First-principles data

With r²SCAN+U, we obtain for Pu3O5N [C2/c] a saturation magnetization of 1.09 T and a spin polarization P at the Fermi energy of 100 %.
With r²SCAN shifted to the HSE06 gap, we obtain for La5MgRe3O16 [P-1] a long-wavelength limit of the optical refractive index n∞ of 2.38, an ε∞ of 5.65, an index of refraction at 589 nm of 2.60, a static electronic birefringence of 0.260, a birefringence Δn at 589 nm of 0.887 and a photon energy at which the direct absorption coefficient reaches 1 μm⁻¹ of 1.57 eV.